First-principles data

Formula & Space group & System & Theory & Remark & Spin-up minus spin-down p occupation in the atom's PAW sphere [electrons] \\
\hline
monoclinic HfO2 & - & (Si_Hf + C_O) complex, charge -1, spin 1/2, on the O site with 4 Hf at a mean 2.20 Å, about C1 symmetry, nucleus: O with 3 Hf at 2.06 to 2.11 Å, 2.56 Å from the atom with the most spin & HSE & this charge is never the stable one & 0.061 \\
GaN & - & (F_i + Al_Ga) complex, charge 0, spin 1/2, about Cs symmetry, nucleus: N with 3 Ga at 1.88 to 1.94 Å and 1 F at 2.10 Å, with the most spin & HSE & this charge is never the stable one & 0.543 \\
monoclinic ZrO2 & P2_1/c & (N_O + Hf_Zr) complex, charge +2, spin 1/2, on the O site with 3 Zr at a mean 2.09 Å, about C1 symmetry, nucleus: N with 1 O at 1.38 Å, 1 Zr at 2.16 Å and 1 Hf at 2.24 Å, part of the defect and with the most spin & HSE & - & 0.517 \\
wurtzite AlN & P63mc & Ni on Al's site, charge +1, spin 1, about C3v symmetry, nucleus: N with 1 Ni at 1.89 Å and 3 Al at 1.90 to 1.94 Å, 1.89 Å from the atom with the most spin, mean of 3 alike & HSE & may be spin-contaminated & 0.130 \\
α-Al2O3 & R-3c & (Si_Al + Ca_Al) complex, charge +2, spin 1, about C1 symmetry, nucleus: O with 4 Al at 1.88 to 2.15 Å and 1 O at 2.13 Å, 7.14 Å from the atom with the most spin & HSE & - & 0.419 \\
quartz (SiO2) & P3_221 & (Cu_i + Ga_Si) complex, charge +1, spin 1/2, about C1 symmetry, nucleus: O with 1 Si at 1.64 Å, 1 Cu at 1.85 Å and 1 Ga at 1.91 Å, 1.85 Å from the atom with the most spin & HSE & - & 0.060 \\
monoclinic Ga2O3 & - & (In_Ga + Ca_Ga) complex, charge 0, spin 1/2, on the Ga site with 6 O at a mean 2.00 Å and the Ga site with 6 O at a mean 2.00 Å, about C1 symmetry, nucleus: O with 2 Ga at 1.90 to 2.06 Å and 1 Ca at 2.32 Å, with the most spin & HSE & - & 0.677 \\
β-Si3N4 & P63/m & Mg on Si's site next to P on Si's site, charge 0, spin 1/2, about C1 symmetry, nucleus: N with 2 Si at 1.74 Å and 1 Mg at 2.00 Å, with the most spin & HSE & - & 0.490 \\
ordered Hf0.5Zr0.5O2 & Pc & (Ga_Hf + F_O) complex, polar orthorhombic phase, Hf and Zr in alternate (001) planes, charge +1, spin 1/2, on the O site with 2 Hf and 1 Zr at a mean 2.11 Å, about C1 symmetry, nucleus: O with 1 Hf at 2.05 Å and 2 Zr at 2.05 to 2.17 Å, 2.76 Å from the atom with the most spin & HSE & a lower, rearranged state exists & 0.028 \\
cubic Y2O3 & Ia-3 & N on O's site next to a vacancy of Y, charge -1, spin 1/2, on the Y site with 6 O at a mean 2.28 Å, about C1 symmetry, nucleus: O with 4 Y at 2.26 to 2.34 Å, 2.89 Å from the atom with the most spin & HSE & this charge is never the stable one & 0.017 \\
cubic BN & - & (C_B + C_B) complex, charge -1, spin 1/2, about C1 symmetry, nucleus: N with 3 B at 1.47 to 1.49 Å, 1.95 Å from the atom with the most spin & HSE & this charge is never the stable one & 0.188 \\
Ge & - & (Si_Ge + N_Ge) complex, at the measured lattice, charge 0, spin 1/2, about Cs symmetry, nucleus: N with 1 Si at 1.80 Å and 2 Ge at 1.99 to 2.00 Å, part of the defect, 3.02 Å from the atom with the most spin & HSE & - & 0.048 \\
HfSiO4 & I41/amd & Zn on Hf's site, charge -1, spin 1/2, about Cs symmetry, nucleus: O with 1 Si at 1.67 Å and 1 Hf at 2.16 Å, with the most spin & HSE & this charge is never the stable one & 0.610 \\